DFT results

At the PBE0-D3(BJ) level, gaseous YCl2(OiPr) shows a permanent electric dipole moment of 3.46 D, a HOMO level of -8.23 eV, a theoretical H-L gap of 5.98 eV, an E_ZPVE of 261.5 kJ mol⁻¹, a standard molar entropy S°_m(298 K) of 451 J/(mol K) and a harmonic IR peak position of the most intense band of 1202 cm⁻¹.
According to HSE06, the Zn–H complex (Zn_Ga–H_i) in InGaZnO4 (indium gallium zinc oxide) [P2/m] (Ga and Zn ordered in rows, charge +1, spin 1/2, about C1 symmetry, nucleus: O with 2 Ga at 1.90 to 2.14 Å and 2 Zn at 1.98 to 2.02 Å, 2.62 Å from the atom with the most spin) has an a_iso(¹⁷O) of -12.3 MHz, a uniaxial hyperfine constant b of the oxygen-17 nucleus (A∥ = a + 2b) of -13.3 MHz, an oxygen-17 quadrupole coupling constant (QCC) of -2.52 MHz, an electric field gradient asymmetry parameter of 0.86, a local spin population from Voronoi analysis of 0.074 electrons and an atomic s spin population ρs (PAW sphere) of 0.002 electrons.
At the HSE06 on r²SCAN+rVV10 geometries level, polar orthorhombic (Pca21) ZrO2 with Lu on 6.25% of the cation sites and compensating vacancies on 1.56% of the O sites ((001) film at -2% biaxial strain, one quasi-random Zr30Lu2O63 cell) (remark: not checked against measurements) shows a theoretical bandgap energy (counting any defect levels) of 4.84 eV.
At the ωB97M-V//ωB97X-D3(BJ) level, the gas-phase dissociative ionization e⁻ + c-C4H6F2 → C4H5F2⁺ (SMILES FC1(F)[CH]CC1) (rearranged) + H + 2 e⁻ (parent molecule: 1,1-difluorocyclobutane) shows a 0 K thermochemical limit for the reaction of 11.34 eV.
According to a collision-limit estimate on r²SCAN-D4//PBE0-D3(BJ), the gas-phase reaction Al(CH2tBu)Cl2 → AlCl2 + CH2tBu (remark: not checked against measurements) has a log10 k∞ (s⁻¹), upper bound, 200 °C of -14.1, a log10 k∞ (s⁻¹), upper bound, 300 °C of -8.1 and a log10 k∞ (s⁻¹), upper bound, 400 °C of -3.9.
At the r2SCAN level, the recoil ejection of NH2 from the surface of Si(100)-(2×1), with one NH2 and one H on each dimer, and every NH2 on the same side of the row (kick along the outward normal to the group NH2 as a whole, which has 1 N-Si bond to the surface and whose N lies 0.61 Å below the highest atom, 1.18 nm² cell at 0 K) shows a N–Si bond length to the surface before the recoil of 1.74 Å, a mean N-H bond length within the group (before the kick) of 1.02 Å, a group Bader charge q_Bader before recoil of -0.75 e and a net atomic charge from Bader analysis of the N atom about to be kicked of -1.61 e.
At the LAK on r²SCAN geometries level, a Ga atom (neighbours O at 1.88, 1.89, 1.89, 1.93 and 2.06 Å; nearest metal Ga at 2.97 Å; 4.84 Å from the defect) at an O vacancy (charge +1; the missing O was bonded to 3 Ga; nearest metals Ga at 1.8 Å, Ga at 2.2 Å, Ga at 2.4 Å, Ga at 3.4 Å and Ga at 3.5 Å) in amorphous oxide of In and Ga in the atomic ratio 1:5 (remark: not checked against measurements; a learned potential made the glass; the isotropic part lacks core polarization; this form is never the stable one in HSE06) shows a ⁶⁹Ga Fermi-contact hyperfine constant of 16.4 MHz, a principal hyperfine parameter Aii(⁶⁹Ga), smallest by absolute value of 14.6 MHz, an intermediate-magnitude ⁶⁹Ga A-tensor principal component of 15.2 MHz and a ⁶⁹Ga hyperfine coupling Azz (largest-magnitude principal value) of 19.5 MHz.
At the r2SCAN level, Al at the Σ5 (001) twist grain boundary in fcc Ir (substituting on the most compressed Ir site, one solute atom per 0.74 nm²) (remark: this method missed its lab check) shows a segregation energy from substitutional solution in bulk iridium (negative when the solute is bound) of -0.01 eV.
At the PBEsol ΔSCF on r²SCAN geometries level, interstitial C (C_i) in corundum (aluminum(III) oxide) (charge +4, atom: Al with 5 O at 1.70 to 2.01 Å and 1 C at 2.18 Å, 2.2 Å from the defect) (remark: such values missed their lab check, which had only other elements; metastable, as the same atoms form a lower defect) shows a ΔEB(Al 2p) relative to the perfect crystal of 2.20 eV.
At the r²SCAN+rVV10 level, bilayer α-In2Se3 with AbBcA BaCcB stacking (tetrahedral sides facing away from each other) (under a vertical pressure of 1 GPa, sites lettered from the bottom, anions in capitals) (remark: not checked against measurements; a layer's own planes slip at some shifts, so it may keep its form only by symmetry) shows a perpendicular distance between facing atomic planes of neighbouring layers of 2.898 Å, a potential step (top vacuum minus bottom vacuum) of 26.6 mV, a rigid-layer shear mode frequency of 15.2 cm⁻¹, an ω_LBM (rigid layers) of 26.7 cm⁻¹, a ⟨φ⟩_top − ⟨φ⟩_bottom (layer averages of the electrostatic potential at the atoms) of 26.0 mV and an interlayer charge transfer (electrons moved from the lower to the upper layer) of -1.03 ×10¹² cm⁻².
According to HSE06//r²SCAN+rVV10, the removal of one surface atom as H2O(g) on rearranged form of amorphous Ta2O5 with OH, after adsorbing 3.1 HF per nm² (1.27 nm² cell) (remark: not checked against measurements; an upper bound; one patch of a glass that a learned potential made) has an energy required for removal at the least strongly held site found, any ligands being taken from the surface of 0.85 eV.
According to ωB97M-V//ωB97X-D3(BJ), the gas-phase dissociative ionization e⁻ + AlEt2Cl → AlEt2 + Cl⁺ + 2 e⁻ (remark: not checked against measurements) has a 0 K thermochemical limit for the reaction of 18.35 eV.